SrPdMnGe₂ (space group I4̄m2, No. 119), neutral Pd(Ge) defect, periodic cell with 25 atoms / GGA-PBEsol / N(E) within ~0.4 eV of EF: 0.550 states/eV per atom / DOS spin polarization near EF: 8.37 % / total spin moment per cell: 15.33 μ_B / largest local spin magnetic moment μ_spin: 3.474 μ_B
NiAuIn₄ (space group P4/mmm, No. 123), neutral V(Au) defect, periodic cell with 24 atoms / r2SCAN+SOC / N(E) within ~0.4 eV of EF: 0.418 states/eV per atom
Pt₃Ag₂ (space group P1, No. 1), neutral V(Ag) defect (site 3 of 4), periodic cell with 30 atoms / HSE / N(E) within ~0.4 eV of EF: 0.605 states/eV per atom
Zr₃TiAs₄ (space group P3m1, No. 156), neutral V(Ti) defect, periodic cell with 32 atoms / optB86b-vdW / N(E) within ~0.4 eV of EF: 0.449 states/eV per atom
PtPdNi₄ (space group F4̄3m, No. 216), neutral Hᵢ defect, periodic cell with 24 atoms / r²SCAN / N(E) within ~0.4 eV of EF: 1.269 states/eV per atom / DOS spin polarization near EF: -71.39 % / total spin moment per cell: 12.35 μ_B / largest local spin magnetic moment μ_spin: 0.774 μ_B
ZrTa₄C₅ (space group I4/mmm, No. 139), neutral V(Zr) defect, periodic cell with 50 atoms / GGA-PBEsol / N(E) within ~0.4 eV of EF: 0.288 states/eV per atom
Fe2Pt2PdNi3 (space group P4mm) / GGA-PBEsol / N(E) within ~0.4 eV of EF: 0.971 states/eV per atom / DOS spin polarization near EF: -56.47 % / largest local spin magnetic moment μ_spin: 3.129 μ_B
InCoTiSe₃ (space group P2₁/m, No. 11), neutral Inᵢ defect, periodic cell with 36 atoms / GGA-PBEsol / N(E) within ~0.4 eV of EF: 0.514 states/eV per atom / DOS spin polarization near EF: -25.75 % / total spin moment per cell: 6.494 μ_B / largest local spin magnetic moment μ_spin: 1.137 μ_B
Mo4NiCuAl10 (space group Pmmm), neutral Mo vacancy (site 2 of 3), 32-atom cell / GGA-PBEsol / N(E) within ~0.4 eV of EF: 0.406 states/eV per atom
Ir4Al3Sn3 (space group P2/m) / r2SCAN+rVV10 / N(E) within ~0.4 eV of EF: 0.278 states/eV per atom
ScZrS (space group P4/nmm), Sb substituting for Sc, 1 in 8 / HISS / N(E) within ~0.4 eV of EF: 0.397 states/eV per atom
La2Cu3Al (space group P63/mmc), neutral La-on-Al antisite, 36-atom cell / r2SCAN+SOC / N(E) within ~0.4 eV of EF: 0.597 states/eV per atom